DD-RSH-CAM gives the point defect P(Mg) in MgZnSe2 (space group P-4m2) (atomically ordered alloy) a nearest-neighbor P-Se distance (charge state +3) of 2.23 angstrom, an off-centre displacement of the P atom at charge +3 of 0.02 angstrom, a nearest-neighbor P-Se distance (charge state +2) of 2.35 angstrom, an off-centre displacement of the P atom at charge +2 of 0.02 angstrom, a nearest-neighbor P-Se distance (charge state +1) of 2.45 angstrom and an off-centre displacement of the P atom at charge +1 of 0.02 angstrom.